Q: What does r2SCAN meta-GGA give for a (40-1) slab of monoclinic CaRh3P2 (C2/m)?
A: The specific surface energy is 1.54 J/m².

Task: estimate the r2SCAN meta-GGA result for a (311) slab of cubic Zr2Ni21B6 (Fm-3m) (no spin).
Answer: specific surface energy 2.63 J/m²

Q: What does r2SCAN meta-GGA give for a (101) slab of orthorhombic barium orthosilicate (Ba2SiO4) (Pnma)?
A: The specific surface energy is 0.76 J/m².

Task: estimate the r2SCAN meta-GGA result for the (100) surface of Cu6TaNbSe8 (F-43m) (remark: may be polar).
Answer: specific surface energy 0.59 J/m²

Q: What does r2SCAN meta-GGA give for a (20-23) slab of hexagonal Y2Pt3Cu (P63/mmc)?
A: The specific surface energy is 1.58 J/m².

Q: What does r2SCAN meta-GGA give for a (121) slab of orthorhombic HfZnAl (Imma)?
A: The specific surface energy is 1.85 J/m².

Task: estimate the r2SCAN meta-GGA result for the (101) surface of Tl4Nb4O13 (Pmma) (remark: may be polar).
Answer: specific surface energy 0.80 J/m²

Q: What does r2SCAN+rVV10 give for a (001) slab of tetragonal zinc thiogallate (ZnGa2S4) (P-42m)?
A: The specific surface energy is 0.75 J/m².

Task: estimate the r2SCAN+rVV10 result for a (100) slab of β-gallium oxide.
Answer: specific surface energy 0.88 J/m²

Task: estimate the r2SCAN+rVV10 result for the (110) surface of CdSbP (Pna21).
Answer: specific surface energy 0.49 J/m²

Task: estimate the r2SCAN meta-GGA result for a (110) slab of tetragonal lead metastannate (PbSnO3) (I4/m).
Answer: specific surface energy 0.30 J/m²

Task: estimate the r2SCAN+rVV10 result for a (211) slab of orthorhombic cesium pentafluorotellurate(IV) (CsTeF5) (Pnma).
Answer: specific surface energy 0.23 J/m²